First-principles data

Crystal; Space group; Theory; Shear elastic modulus [GPa]; Young's modulus of elasticity [GPa]
trigonal Ti₆ON₂; P3̄1m, trigonal; r²SCAN; 104; 265
monoclinic NiC₂O₄; P2₁/c, monoclinic; r2SCAN+U; 48; 116
orthorhombic DyNi₅P₂; Immm, orthorhombic; r²SCAN; 77; 203
orthorhombic Ag₂SnTeS₂; Cmc2₁, orthorhombic; r2SCAN+rVV10; 11; 32
tetragonal SrGaAlSe₄; P4/nbm, tetragonal; r2SCAN+rVV10; 23; 56
orthorhombic La₂Pd₃In₄; Pnma, orthorhombic; r²SCAN; 28; 77
orthorhombic ScCu; Pnma, orthorhombic; r²SCAN; 30; 82
HfNb2C2; Immm; r²SCAN; 138; 341
orthorhombic YMg₄Pd; Pmma, orthorhombic; r2SCAN+rVV10; 27; 69
orthorhombic W₅Re; Cmmm, orthorhombic; r²SCAN; 163; 420
cubic YHf₃N₄; Pm3̄m, cubic; r²SCAN; 173; 422
hexagonal TmAgSi; P6̄2m, hexagonal; r²SCAN; 64; 158
trigonal CdSn₂Te₃; P3̄m1, trigonal; r2SCAN+rVV10; 21; 56
monoclinic Y₄In₂O; P2₁/m, monoclinic; r2SCAN+rVV10; 30; 77
Zr2PS; R3m; r²SCAN; 67; 172
triclinic NiSb₇As₂₄Te₄₈; P1, triclinic; r2SCAN+rVV10; 14; 35
hexagonal La₃CSb; P6₃/mmc, hexagonal; r²SCAN; 25; 62
Zn3Se2S; Cc; r2SCAN+rVV10; 32; 83
monoclinic LaPd₂In₂; P2₁/m, monoclinic; r²SCAN; 14; 40
tetragonal NdIr₂Al₂; P4/nmm, tetragonal; r²SCAN; 46; 126
InSiTe3; P-31m; r²SCAN; 12; 30
tetragonal Y₄BiTe₃; I4/mmm, tetragonal; r2SCAN+rVV10; 31; 81
orthorhombic Ho₂Au₃Al₄Si₂; Cmmm, orthorhombic; r²SCAN; 50; 132
half-Heusler MgPtSb; -; r²SCAN; 40; 106